Calculated properties

aqueous [CoF2(OH)(H2O)3], octahedral, singlet / ωB97M-V/SMD//B3LYP-D4 with no outer waters (remark: a closed shell was kept, though an open one is lower) / lowest Wiberg bond order from Co to F: 0.37 / highest Wiberg bond order from Co to F: 0.38 / Wiberg bond order from Co to hydroxide: 0.58 / lowest Wiberg bond order from Co to water: 0.23 / highest Wiberg bond order from Co to water: 0.32
[CoF$_4$(H$_2$O)$_2$]⁻ in aqueous solution, singlet with an octahedral ligand arrangement / ωB97M-V/SMD//B3LYP-D4 with no outer waters / lowest Wiberg bond order from Co to F: 0.37 / highest Wiberg bond order from Co to F: 0.42 / Wiberg bond order from Co to water: 0.28
[CoF$_5$(H$_2$O)]²⁻ dissolved in water, singlet with an octahedral ligand arrangement / ωB97M-V/SMD//B3LYP-D4 with no outer waters (remark: a species may have a lower form) / lowest Wiberg bond order from Co to F: 0.35 / highest Wiberg bond order from Co to F: 0.40 / Wiberg bond order from Co to water: 0.27